a free-standing (101) film of 8 cation layers cut from polar orthorhombic (Pca21) Hf0.5Zr0.5O2 (polar axis c, Hf and Zr in alternate planes, with 3 NH3 taken up on each face per 37 Å² cell) was studied in LDA on r²SCAN+rVV10 geometries (remark: not checked against measurements; includes the effect of the field from its faces' net charge; the bare film is only metastable; it may have no barrier to the lower form; only metastable), where its adsorption energy per NH3 relative to the bare film (negative if favorable) equals -1.361 eV.
a free-standing (011) film of 4 cation layers cut from polar orthorhombic (Pca21) HfO2 (polar axis c, with 3 H2O taken up on each face and 1 × (H⁺ taken off on the positive face and H⁺ added on the negative face) per 37 Å² cell) was studied in r²SCAN on r²SCAN+rVV10 geometries (remark: not checked against measurements; the bare film is only metastable), where its total adsorption energy E_ads of H2O per cell, referenced to the clean film (negative = exothermic) equals -9.450 eV.